Computed values

The W_i defect in ordered GeSe0.75S0.25 [P-1, No. 2] (chemically ordered alloy) was studied in r²SCAN+rVV10 (remark: this charge state isn't settled), where its Bader charge on W for defect charge state q = 0 equals 0.84 e.